Si(100)-(2×1), with one OH and one H on each dimer, and every OH on the same side of the row, N atom (in C12H33HfN4; bonded to 2 C and Hf; accepting an H bond from O; one of 3 alike) of reacted Hf(NEtMe)4 (turned into C12H33HfN4 (with H from the slab, on O)), coverage 0.42 per nm² | r2SCAN ΔSCF on r2SCAN+rVV10 geometries (remark: not checked against measurements; the surface is metastable, as it has a lower form; other products may be lower) | initial-state N 1s CLS (ref. N bound to 2 C and Hf in TEMAH gas) 0.35 eV
reaction [Mg(C6H5O2)(H2O)4]⁺(aq) ⇌ [Mg(C6H4O2)(H2O)4](aq) + H⁺(aq), ligand, in any protonation state: catecholate | PBE0-D3(BJ)/SMD//B3LYP-D4 with 12 explicit outer waters (remark: the same calculation in ωB97M-V/SMD missed its lab check; the method's mean absolute error on like measurements is 2.2 log units) | dissociation constant (pKa, 25 °C) 5.7
NH2NH adsorbed on Rh(111) precovered with 2.5 Me-amd per nm², 1.57 nm² cell, Me-amd: N,N'-dimethylacetamidinate | rev-vdW-DF2 | net adsorbate charge (Bader partitioning of the electron density) -0.17 e | work function change upon adsorption, ΔΦ -0.22 eV | upper end of the adsorbate's harmonic vibrational spectrum 3318 cm^-1
amorphous phase of Ga2O3, reaction Ga-O + H2S → Ga-SH + H-O of one molecule with one Ga-O bond, single typical site: bond length 1.85 Å, Ga under attack with 5 O neighbors, departing O with 2 Ga neighbors and a bond angle of 126° | r2SCAN on r2SCAN+rVV10 geometries (remark: not checked against measurements; a learned potential made the glass; other bonds change too; the search is unsure in glasses with a metal) | energy of the pre-reaction complex relative to the gas-phase molecule and the bare glass 1.93 eV
bare Al(111), ordered monolayer of the thiol C6HF5S (R-SH → RS* + ½ H2, R = pentafluorophenyl), 3.63 molecules per nm², 2 per cell | r2SCAN+rVV10 on rev-vdW-DF2 geometries (remark: not checked against measurements; a thicker slab binds a little more weakly) | monolayer formation energy per molecule from the uncoated substrate and the vapor (negative values favorable) -1.50 eV
ZnInGaO4 (R3m), fluorine on the oxygen site (F_O), ordered model, O site with 1 Ga and 3 Zn neighbors, q = +1, defect density 1e20 cm⁻³, without phonon-carrier scattering | r2SCAN + T-matrix and Boltzmann transport (remark: this method missed its lab check on dopants that give free carriers; the defect's scattering is probably a little low; the real, disordered material conducts heat much less well) | c-axis lattice thermal conductivity κL at 300 K 15.2 W/m·K
α-cristobalite SiO2(101) with 4.9 single silanols per nm², O atom (in a molecule with no bond to the surface; bonded to C and Sb; accepting an H bond from O; one of 3 alike) of intact adsorbed Sb(OEt)3, coverage 0.61 per nm² | HSE06 ΔSCF on r2SCAN+rVV10 geometries (remark: not checked against measurements; less sure, as electrons probably drifted into a level that the hole pulls down) | core-level O 1s binding-energy shift (relative to O bonded to C and Sb in gaseous Sb(OEt)3) 0.12 eV
bare AlN(10-10), intact adsorbed W(CO)6, coverage 1.08 per nm² | r2SCAN on r2SCAN+rVV10 geometries (remark: at best metastable, as a reacted form is lower; a bond of the surface opens) | vacuum level with the adsorbate relative to that of the adsorbate-free surface 1.20 eV
non-crystalline Ga-Zn oxide of metal composition Ga:Zn = 5:1, O atom (neighbours Ga at 1.84 Å (which has 4 O), Ga at 1.86 Å (3 O), Zn at 2.00 Å (4 O); 2.42 Å from the defect) at an O vacancy holding one H (charge 0; as H on metal; the missing O was bonded to 2 Ga and 1 Zn; nearest metals Ga at 1.8 Å, Zn at 2.0 Å, Ga at 2.2 Å, Ga at 2.6 Å and Ga at 2.8 Å) | HSE06 on r2SCAN geometries (remark: not checked against measurements; a learned potential made the glass; it may ionize in a larger cell; this form is never the stable one in HSE06) | ¹⁷O isotropic hyperfine coupling constant -44.3 MHz | smallest-magnitude principal value of the ¹⁷O hyperfine tensor -34.7 MHz | intermediate-magnitude principal component of the oxygen-17 hyperfine interaction -35.1 MHz | ¹⁷O hyperfine principal value (largest in magnitude) -63.2 MHz
H-containing O vacancy near the interface of Al2O3 on an Ga-terminated GaAs(001) surface, 0.1 Å into the amorphous Al2O3 from interface 1, the upper cation-terminated (001) face of GaAs against Al2O3 | HSE06 hybrid DFT (remark: one site in one model; not checked against measurements) | binding energy of H relative to a free H atom (positive if bound), charge state -1 before and after binding 2.97 eV
Ta (Im-3m), suspended 2.04 nm diameter [100]-oriented nanowire, 60-atom repeat unit, axial transport at 300 K | PBEsol on rescaled r2SCAN geometries (remark: not checked against measurements) | ballistic electrical conductance for a chemical potential shift of -0.2 eV 55.8 G₀ | ballistic electrical conductance for a chemical potential shift of -0.1 eV 53.8 G₀ | ballistic electrical conductance for a chemical potential shift of +0.1 eV 52.1 G₀ | ballistic electrical conductance for a chemical potential shift of +0.2 eV 51.2 G₀
F-for-O substitution in amorphous Ga-Zn oxide with 1 Ga to every 2 Zn, O site originally coordinated by two Ga at 1.86 and 1.88 Å and one Zn at 1.96 Å | DD-PBE0 (remark: a learned potential made the glass; not checked against measurements; one site in one model; one of its charges may have a lower form) | charge-state transition level (+/−) under the CBM 0.06 eV
atomic H adsorbed on Co/Si-terminated CoSi(100) precovered with 10.2 H per nm², simulation cell of 1.56 nm² in the surface plane | rev-vdW-DF2 (remark: this method missed its lab check on clean surfaces; the clean surface's cell may differ in width) | change in adsorption energy relative to the clean surface (positive = weaker binding) 0.23 eV
gas-phase protolysis NbCp(CO)4 + HCl → NbCl(CO)4 + CpH | PW6B95-D3(BJ)//ωB97X-D3(BJ) (remark: the same calculation in ωB97M-V missed its lab check on transition metals' reaction enthalpies) | enthalpy change from reactants to products at 298 K 109.9 kJ/mol
TiCpCl2 adsorbed on Si/Ti-terminated Ti5Si3(0001) | rev-vdW-DF2 (remark: the program warned about an electronic state; an adsorbate's ring lies on the surface, and has nearly left its metal) | net adsorbate charge (Bader partitioning of the electron density) -0.99 e | Δφ on adsorption at 1.44 nm² per adsorbate -0.22 eV | upper end of the adsorbate's harmonic vibrational spectrum 3148 cm^-1
the reaction Zn(C2H5)* + PtF6* → Zn(C2H5)F* + PtF5* on Pt(111) | harmonic transition-state theory on r2SCAN+rVV10//rev-vdW-DF2 (remark: the same calculation in rev-vdW-DF2 missed its lab check on barriers; the path may rise further; a lower minimum lies just before the saddle; only an estimate, as no saddle converged; further bonds break past the saddle) | common logarithm of the rate constant of the forward reaction in s⁻¹ per site, at 200 °C and unit coverages 13.0 | common logarithm of the rate constant of the forward reaction in s⁻¹ per site, at 300 °C and unit coverages 13.1 | common logarithm of the rate constant of the forward reaction in s⁻¹ per site, at 400 °C and unit coverages 13.1